Formula	Space group	System	measured	Functional	Remark	Result
TiAgInSn	Pmmm	-	-	r²SCAN	-	λep 0.357; mean free path of electrons at 300 K 8.656 nm
ZrTiIr	Imma	-	-	r²SCAN	-	λep 0.362; mean free path of electrons at 300 K 4.226 nm
Lu4O	Pm-3m	-	-	r²SCAN	-	λep 0.904; mean free path of electrons at 300 K 1.579 nm
W2Mo	Cmmm	-	-	r²SCAN	-	λep 0.305; mean free path of electrons at 300 K 15.64 nm
beta-AlLi	-	+1.5% biaxial strain in the (110) plane	-	r²SCAN	-	λep 0.239; mean free path of electrons at 300 K 13.74 nm
FeSi-type GaPd	-	on the lattice of PdAl	-	GGA-PBEsol	-	λep 0.226; mean free path of electrons at 300 K 13.52 nm
Al5Mg	P1, No. 1	-	-	GGA-PBEsol	-	λep 0.511; mean free path of electrons at 300 K 13.34 nm
SnPdPtMg	F-43m, No. 216	on the lattice of MgPtPdAl	-	r²SCAN	-	λep 0.445; mean free path of electrons at 300 K 14.67 nm
ordered Ba0.75Ca0.25	Fm-3m, No. 225	-	-	r²SCAN	doubtful	λep 0.499; mean free path of electrons at 300 K 3.445 nm
Ga2PdLi	Fm-3m, No. 225	-	-	GGA-PBEsol	doubtful: two programs disagree under PBEsol	λep 0.432
CuAg7	Fm-3m, No. 225	on the lattice of Pt7Cu	-	GGA-PBEsol	-	λep 0.109; mean free path of electrons at 300 K 54.06 nm
Cu	-	+1.5% biaxial strain in the (110) plane	unstrained Cu (Fm-3m): electron–phonon coupling constant 0.08 (femtosecond pump-probe reflectivity)	r²SCAN	-	λep 0.132; mean free path of electrons at 300 K 38.71 nm
Zn2HfMg	Fm-3m, No. 225	on the lattice of MgTiZn2	-	r²SCAN	-	λep 0.197; mean free path of electrons at 300 K 16.73 nm
AlZn3	Pm-3m, No. 221	-	-	GGA-PBEsol	-	λep 0.491; mean free path of electrons at 300 K 14.44 nm
Pt3In	Cmmm	-	-	r²SCAN	-	λep 0.238; mean free path of electrons at 300 K 11.09 nm
Cu4LiRh	F-43m, No. 216	-	-	r²SCAN	-	λep 0.237; mean free path of electrons at 300 K 9.771 nm